Simulation summary

ruthenium metal [P63/mmc, hexagonal], ordered alloy with zirconium at a site fraction x = 1/16 on the ruthenium sublattice, P-6m2 Ru15Zr cell, zero net charge, [0001] tensile loading, transverse and shear stresses relaxed
functional: r2SCAN meta-GGA
remark: run without spin, though a magnetic state lies lower at the highest stress
lateral strain ε_lat normal to the plane containing the load axis and [2-1-10] at 11.2% longitudinal tensile strain: -2.2 %
lateral strain ε_lat normal to the plane containing the load axis and [2-1-10] at 12.5% longitudinal tensile strain: -2.4 %
lateral strain ε_lat normal to the plane containing the load axis and [2-1-10] at 15% longitudinal tensile strain: -2.8 %

ruthenium monosilicide [Pm-3m, cubic], compression ∥ [111], all other σ_ij = 0
functional: r2SCAN meta-GGA
remark: past the first instability in r2SCAN
lateral strain ε_lat parallel to [1-10] at 12% axial shortening: 4.4 %
lateral strain ε_lat parallel to [1-10] at 14% axial shortening: 5.1 %
lateral strain ε_lat parallel to [1-10] at 16% axial shortening: 5.8 %
lateral strain ε_lat parallel to [1-10] at 18% axial shortening: 6.5 %
lateral strain ε_lat parallel to [1-10] at 20% axial shortening: 7.3 %
lateral strain ε_lat parallel to [1-10] at 22% axial shortening: 8.1 %

tungsten [Pm-3n, cubic], A15-type, [100] tensile loading, transverse and shear stresses relaxed
functional: r2SCAN meta-GGA
remark: past the first instability in r2SCAN
lateral strain ε_lat normal to the plane containing the load axis and [010] at 15% longitudinal tensile strain: -2.9 %
lateral strain ε_lat normal to the plane containing the load axis and [010] at 17.5% longitudinal tensile strain: -3.3 %
lateral strain ε_lat normal to the plane containing the load axis and [010] at 20% longitudinal tensile strain: -3.7 %
lateral strain ε_lat normal to the plane containing the load axis and [010] at 22.5% longitudinal tensile strain: -4.1 %
lateral strain ε_lat normal to the plane containing the load axis and [010] at 25% longitudinal tensile strain: -4.4 %
lateral strain ε_lat normal to the plane containing the load axis and [010] at 27.5% longitudinal tensile strain: -4.8 %

cobalt aluminide [Pm-3m, cubic], constant hydrostatic P = 4 GPa, tension ∥ [111], other σ_ij relaxed, σ and ε referenced to the state under P alone
functional: r2SCAN meta-GGA
remark: run without spin, though a magnetic state lies lower at the highest stress
lateral strain in the [1-10] direction at 1% elongation: -0.2 %
lateral strain in the [1-10] direction at 2.5% elongation: -0.5 %
lateral strain in the [1-10] direction at 5% elongation: -0.9 %
lateral strain in the [1-10] direction at 7.5% elongation: -1.4 %
lateral strain in the [1-10] direction at 10% elongation: -1.8 %
lateral strain in the [1-10] direction at 12.5% elongation: -2.3 %

yttria [Ia-3, cubic], C-type structure, uniaxial tensile stress along [100]
functional: r2SCAN meta-GGA
remark: past the first instability in r2SCAN
lateral strain in the [010] direction at 24.4% elongation: -12.4 %
lateral strain in the [010] direction at 25% elongation: -13.9 %

titanium disilicide [Cmcm, orthorhombic], C49 phase (a < c < b setting), uniaxial tensile stress along [100], all other stress components relaxed
functional: r2SCAN meta-GGA
remark: past the first instability in r2SCAN
lateral strain in the [010] direction at 15% elongation: -3.2 %
lateral strain in the [010] direction at 17.5% elongation: -4.4 %
lateral strain in the [010] direction at 20% elongation: -5.6 %
lateral strain in the [010] direction at 22.5% elongation: -7.1 %

hafnium mononitride [Fm-3m, cubic], [111] tensile deformation with full transverse and shear relaxation
functional: r2SCAN meta-GGA
remark: past the first instability in r2SCAN
lateral strain in the [1-10] direction at 35% elongation: -4.1 %
lateral strain in the [1-10] direction at 37.5% elongation: -4.0 %
lateral strain in the [1-10] direction at 40% elongation: -3.9 %
lateral strain in the [1-10] direction at 42.5% elongation: -4.0 %
lateral strain in the [1-10] direction at 45% elongation: -4.0 %
lateral strain in the [1-10] direction at 47.5% elongation: -4.1 %

gallium(III) nitride [P63mc, hexagonal], ordered alloy with germanium at a site fraction x = 1/8 on the gallium sublattice, WZ structure, P3m1 Ga7GeN8 cell, charge state q = 0, tension ∥ [0001], other σ_ij = 0
functional: r2SCAN meta-GGA
remark: run without spin, though a magnetic state lies lower at the highest stress
lateral strain in the [2-1-10] direction at 1% elongation: -0.2 %
lateral strain in the [2-1-10] direction at 2.5% elongation: -0.6 %
lateral strain in the [2-1-10] direction at 5% elongation: -1.1 %
lateral strain in the [2-1-10] direction at 7.5% elongation: -1.5 %
lateral strain in the [2-1-10] direction at 10% elongation: -1.8 %
lateral strain in the [2-1-10] direction at 11.2% elongation: -1.9 %

BTO [P4mm, tetragonal], tetragonal perovskite phase, stretched along [101] under uniaxial stress
functional: r2SCAN meta-GGA
remark: in r2SCAN the structure is unstable, or nearly so, even before it's strained; past the peak, where the crystal may have given way
lateral strain in the [010] direction at 12.8% elongation: -4.9 %

LiF [Fm-3m], in tension along [111], other stresses relaxed
functional: r2SCAN meta-GGA
remark: past the first instability in r2SCAN
lateral strain in the [1-10] direction at 47.5% elongation: 3.9 %
lateral strain in the [1-10] direction at 50% elongation: 4.7 %
lateral strain in the [1-10] direction at 52.5% elongation: 5.3 %
lateral strain in the [1-10] direction at 55% elongation: 6.0 %
lateral strain in the [1-10] direction at 57.5% elongation: 6.9 %

Rh [Fm-3m], under a constant hydrostatic pressure of 4 GPa, in tension along [111], other stresses relaxed, stress and strain counted from the hydrostatic state
functional: r2SCAN meta-GGA
remark: run without spin, though a magnetic state lies lower at the highest stress; past the first instability in r2SCAN
lateral strain in the [1-10] direction at 25% elongation: -3.3 %
lateral strain in the [1-10] direction at 27.5% elongation: -3.6 %